With ωB97M-V without VV10//ωB97X-D3(BJ), we obtain for gaseous Ru(cod)(CO)3 (name: tricarbonyl(1,5-cyclooctadiene)ruthenium) a dipole moment of 3.03 D.
With ωB97M-V without VV10//ωB97X-D3(BJ), we obtain for gaseous B(vinyl)2 (name: divinylboron) a dipole moment of 0.01 D.
With ωB97X-D3(BJ), we obtain for gaseous Mo(NHSi(OSiH3)3)F5 a dipole moment of 3.92 D.
Calculations on the Rb + Ta system (two neutral atoms in free space) (positive sign corresponds to δ+ on Ta, lowest electronic state obtained) with scalar-relativistic r²SCAN yield a μ at 0.35 Å separation of -1.77 D, a μ at 0.4 Å separation of 0.05 D, a μ at 0.45 Å separation of 2.77 D, a μ at 0.5 Å separation of -2.47 D, a μ at 0.6 Å separation of -3.22 D and a μ at 0.7 Å separation of -2.80 D.
With PBE0-D3(BJ), we obtain for gaseous MgCl(OMe) a dipole moment of 1.62 D, an energy of the highest-lying occupied molecular orbital of -7.44 eV, a calculated HOMO–LUMO gap of 6.00 eV, a ZPVE of 111.6 kJ/mol, a S°_298 of 316 J/(mol K) and a harmonic IR peak position of the most intense band of 1283 cm-1.
With PBE0-D3(BJ), we obtain for gaseous SiCl4(SMe2) a dipole moment of 1.57 D, an energy of the highest-lying occupied molecular orbital of -6.35 eV, a calculated HOMO–LUMO gap of 5.54 eV, a ZPVE of 219.8 kJ/mol, a S°_298 of 491 J/(mol K) and a harmonic IR peak position of the most intense band of 604 cm-1.
With PBE0-D3(BJ), we obtain for gaseous SnCl4(py) (py: pyridine) a dipole moment of 8.61 D, an energy of the highest-lying occupied molecular orbital of -8.38 eV, a calculated HOMO–LUMO gap of 5.93 eV, a ZPVE of 252.9 kJ/mol, a S°_298 of 491 J/(mol K) and a harmonic IR peak position of the most intense band of 376 cm-1.
Calculations on an isolated pair of neutral Si and Pt atoms (lowest electronic state found, positive if the Pt end is positive) with scalar-relativistic r²SCAN yield a μ at 1.2 Å separation of -2.11 D, a μ at 1.3 Å separation of -1.33 D, a μ at 1.4 Å separation of -0.88 D, a μ at 1.5 Å separation of -0.62 D, a μ at 1.6 Å separation of -0.49 D and a μ at 1.8 Å separation of -0.51 D.
With PBE0-D3(BJ), we obtain for gaseous Sc(vinyl)Cl2 a dipole moment of 3.32 D, an energy of the highest-lying occupied molecular orbital of -8.19 eV, a calculated HOMO–LUMO gap of 5.81 eV, a ZPVE of 111.9 kJ/mol, a S°_298 of 371 J/(mol K) and a harmonic IR peak position of the most intense band of 470 cm-1.
Calculations on gaseous SiH3OCH(CH3)2 with ωB97X-D3(BJ) yield a dipole moment of 1.33 D.
Calculations on gaseous SiH2ClN(C(CH3)(NCH(CH3)2))(CH(CH3)2) with ωB97X-D3(BJ) yield a dipole moment of 6.45 D.
Calculations on gaseous Hf(OSi(OSiH3)3)(CH3)Cp2 with ωB97X-D3(BJ) yield a dipole moment of 3.29 D.
Calculations on the Br + I system (two neutral atoms in free space) (positive sign corresponds to δ+ on I, lowest electronic state obtained) with scalar-relativistic r²SCAN yield a μ at 1.3 Å separation of -1.57 D, a μ at 1.4 Å separation of -1.44 D, a μ at 1.5 Å separation of -1.26 D, a μ at 1.6 Å separation of -1.05 D, a μ at 1.8 Å separation of -0.60 D and a μ at 2 Å separation of -0.18 D.
With scalar-relativistic r²SCAN, we obtain for the N + Ge system (two neutral atoms in free space) (positive sign corresponds to δ+ on Ge, lowest electronic state obtained) a μ at 0.4 Å separation of 3.46 D, a μ at 0.45 Å separation of 4.08 D, a μ at 0.5 Å separation of 4.53 D, a μ at 0.6 Å separation of 4.84 D, a μ at 0.7 Å separation of -2.52 D and a μ at 0.8 Å separation of -1.15 D.
Calculations on the Pd + Cd system (two neutral atoms in free space) (positive sign corresponds to δ+ on Cd, lowest electronic state obtained) with scalar-relativistic r²SCAN yield a μ at 2.4 Å separation of 0.26 D.
Calculations on gaseous [Ca(OMe)2]2 with PBE0-D3(BJ) yield a dipole moment of 0.03 D, an energy of the highest-lying occupied molecular orbital of -6.37 eV, a calculated HOMO–LUMO gap of 5.18 eV, a ZPVE of 428.9 kJ/mol, a S°_298 of 599 J/(mol K) and a harmonic IR peak position of the most intense band of 1205 cm-1.
Calculations on gaseous Hf(SiH3)4 with PBE0-D3(BJ) yield a dipole moment of 0.01 D, an energy of the highest-lying occupied molecular orbital of -7.34 eV, a calculated HOMO–LUMO gap of 4.25 eV, a ZPVE of 241.9 kJ/mol, a S°_298 of 523 J/(mol K) and a harmonic IR peak position of the most intense band of 818 cm-1.
Calculations on gaseous W(NH2O)(OH)Cl2 with ωB97X-D3(BJ) yield a dipole moment of 5.26 D.
Calculations on gaseous WF6(PH3) with PBE0-D3(BJ) yield a dipole moment of 0.58 D, an energy of the highest-lying occupied molecular orbital of -7.92 eV, a calculated HOMO–LUMO gap of 3.41 eV, a ZPVE of 102.6 kJ/mol, a S°_298 of 484 J/(mol K) and a harmonic IR peak position of the most intense band of 714 cm-1.
With ωB97M-V without VV10//ωB97X-D3(BJ), we obtain for gaseous Nb(NtBu)Cl3 (name: (tert-butylimido)trichloroniobium) a dipole moment of 3.02 D.
With PBE0-D3(BJ), we obtain for gaseous AuMe3(PH3) a dipole moment of 3.62 D, an energy of the highest-lying occupied molecular orbital of -6.40 eV, a calculated HOMO–LUMO gap of 5.72 eV, a ZPVE of 357.9 kJ/mol, a S°_298 of 433 J/(mol K) and a harmonic IR peak position of the most intense band of 1005 cm-1.
Calculations on the K + Bi system (two neutral atoms in free space) (positive sign corresponds to δ+ on Bi, lowest electronic state obtained) with scalar-relativistic r²SCAN yield a μ at 0.7 Å separation of -1.78 D, a μ at 0.8 Å separation of -0.76 D, a μ at 0.9 Å separation of -1.91 D, a μ at 1 Å separation of -4.17 D, a μ at 1.1 Å separation of -5.17 D and a μ at 1.2 Å separation of -5.90 D.
With ωB97M-V without VV10//ωB97X-D3(BJ), we obtain for gaseous GaMe2(nPr) (name: dimethyl(propyl)gallium) a dipole moment of 0.20 D.
With PBE0-D3(BJ), we obtain for gaseous Ti(SiMe3)Cl3 a dipole moment of 1.92 D, an energy of the highest-lying occupied molecular orbital of -7.07 eV, a calculated HOMO–LUMO gap of 4.30 eV, a ZPVE of 303.1 kJ/mol, a S°_298 of 492 J/(mol K) and a harmonic IR peak position of the most intense band of 853 cm-1.
With PBE0-D3(BJ), we obtain for gaseous MoI4 a dipole moment of 0.00 D, an energy of the highest-lying occupied molecular orbital of -6.75 eV, a calculated HOMO–LUMO gap of 3.11 eV, a ZPVE of 7.3 kJ/mol, a S°_298 of 429 J/(mol K) and a harmonic IR peak position of the most intense band of 267 cm-1.
With scalar-relativistic r²SCAN, we obtain for the Na + Se system (two neutral atoms in free space) (positive sign corresponds to δ+ on Se, lowest electronic state obtained) a μ at 0.5 Å separation of 0.05 D, a μ at 0.6 Å separation of -0.70 D, a μ at 0.7 Å separation of -0.52 D, a μ at 0.8 Å separation of -0.87 D, a μ at 0.9 Å separation of -1.23 D and a μ at 1 Å separation of -1.52 D.
With scalar-relativistic r²SCAN, we obtain for an isolated pair of neutral Se and Pb atoms (lowest electronic state found, positive if the Pb end is positive) a μ at 1.4 Å separation of -0.70 D, a μ at 1.5 Å separation of -0.50 D, a μ at 1.6 Å separation of -0.21 D, a μ at 1.8 Å separation of 0.60 D, a μ at 2 Å separation of 1.61 D and a μ at 2.2 Å separation of 2.65 D.
With PBE0-D3(BJ), we obtain for gaseous GaI3 a dipole moment of 0.00 D, an energy of the highest-lying occupied molecular orbital of -7.79 eV, a calculated HOMO–LUMO gap of 5.17 eV, a ZPVE of 5.7 kJ/mol, a S°_298 of 375 J/(mol K) and a harmonic IR peak position of the most intense band of 287 cm-1.
With scalar-relativistic r²SCAN, we obtain for the Sc + Mn system (two neutral atoms in free space) (positive sign corresponds to δ+ on Mn, lowest electronic state obtained) a μ at 1.8 Å separation of -1.22 D and a μ at 2 Å separation of -1.89 D.
With scalar-relativistic r²SCAN, we obtain for the Kr + Pb system (two neutral atoms in free space) (positive sign corresponds to δ+ on Pb, lowest electronic state obtained) a μ at 1.4 Å separation of -4.54 D, a μ at 1.5 Å separation of -4.69 D, a μ at 1.6 Å separation of -4.71 D, a μ at 1.8 Å separation of -4.44 D, a μ at 2 Å separation of -3.91 D and a μ at 2.2 Å separation of -3.29 D.
Calculations on gaseous Cr(iPr-amd)3 (iPr-amd: N,N'-diisopropylacetamidinato) with PBE0-D3(BJ) yield a dipole moment of 0.10 D, an energy of the highest-lying occupied molecular orbital of -5.20 eV, a calculated HOMO–LUMO gap of 4.96 eV, a ZPVE of 1932.8 kJ/mol, a S°_298 of 960 J/(mol K) and a harmonic IR peak position of the most intense band of 1596 cm-1.
Calculations on gaseous IrS (name: iridium monosulfide) with ωB97M-V without VV10//ωB97X-D3(BJ) yield a dipole moment of 2.61 D.